Calculated properties

r²SCAN+rVV10 predicts that tetragonal K₂Ba₃Hf₂O₅ClF₅ in P4mm (remark: or more) has a maximum directional electron effective mass of 50 m0 and a hole effective mass in the heaviest direction of 50 m0.

r²SCAN+rVV10 gives KNaBi2Ti2O8 in P21 (remark: or more) a maximum directional electron effective mass of 50 m0 and a hole effective mass in the heaviest direction of 50 m0.